r2SCAN+rVV10 gives C9H10ClN3O (#2) a N 2p electron count per atom (filled states) of 3.6, an occupied N 2p band center relative to the valence band maximum of -4.51 eV, a Cl 3p electron count per atom (filled states) of 5.1 and an occupied Cl 3p band center relative to the valence band maximum of -3.36 eV. DFT-HSE06 gives Cs2CuI2Br4 (I4/mmm) a theoretical smallest direct band-gap energy E_g,dir of 1.58 eV and a theoretical E_gap with SO coupling of 1.36 eV. r2SCAN+U predicts that Ba2TiTaO6 (Immm) has a linear pressure coefficient of E_g of -32.2 meV/GPa, a theoretical ∂E_g/∂(ln V) of 5.31 eV, a theoretical dE_g^dir/d ln V of 4.54 eV, a volume scaling exponent of the magnetic moment of 0.58 and a bulk modulus (K) of 165 GPa. DFT-r2SCAN predicts that La4Rh3Pt (#25) has a Rh–Pt nearest-neighbor distance of 2.93 angstrom, a La–Rh nearest-neighbor distance of 2.95 angstrom and a La–Pt nearest-neighbor distance of 2.98 angstrom.